Mo(CH2CHCH2)4(a) → Mo(CH2CHCH2)3(a) + CH2CHCH2(a) on the molybdenum (110) surface
functional: harmonic transition-state theory on r²SCAN+rVV10//rev-vdW-DF2
remark: the same calculation in rev-vdW-DF2 missed its lab check on barriers
log10(k_f/s⁻¹) at 200 °C: 5.5
log10(k_f/s⁻¹) at 300 °C: 6.8
log10(k_f/s⁻¹) at 400 °C: 7.8
log10 k_b (s⁻¹ per site, unit coverages) at 300 °C: -34.0
log₁₀ of the surface reaction probability per collision from the gas phase at 300 °C: 0.0

reaction of adsorbed RuOF4 with adsorbed SiH3 to form adsorbed RuOF3 and SiH3F on Ru(0001)
functional: harmonic transition-state theory on RPBE//rev-vdW-DF2
remark: only an estimate, as no saddle converged; a reactant or product has no intact minimum
log10 of the forward rate coefficient in s⁻¹ per surface site at 200 °C, for unit coverages of the reactants: 7.1
log10 of the forward rate coefficient in s⁻¹ per surface site at 300 °C, for unit coverages of the reactants: 8.2
log10 of the forward rate coefficient in s⁻¹ per surface site at 400 °C, for unit coverages of the reactants: 8.9

splitting of surface-bound BF into adsorbed boron and fluorine atoms on Ir(211)
functional: harmonic transition-state theory on rev-vdW-DF2
remark: this method missed its lab check on barriers; the barrier may be too low, as DFT didn't follow the whole path
log10(k_f/s⁻¹) at 200 °C: -4.8
log10(k_f/s⁻¹) at 300 °C: -1.8
log10(k_f/s⁻¹) at 400 °C: 0.4
log10 k_b (s⁻¹ per site, unit coverages) at 300 °C: 6.5

the reaction RhH(PF3)2* + H* → Rh(PF3)2* + H2* on Rh(111)
functional: harmonic transition-state theory on RPBE//rev-vdW-DF2
remark: a bond is so stretched that an adsorbate may be little more than its pieces; a ligand is bound by another atom than usual; the barrier may be far too high, as the path may not begin at the reactant's lowest pose; no saddle was found on the path
log10 of the forward rate coefficient in s⁻¹ per surface site at 200 °C, for unit coverages of the reactants: 9.2
log10 of the forward rate coefficient in s⁻¹ per surface site at 300 °C, for unit coverages of the reactants: 10.1
log10 of the forward rate coefficient in s⁻¹ per surface site at 400 °C, for unit coverages of the reactants: 10.8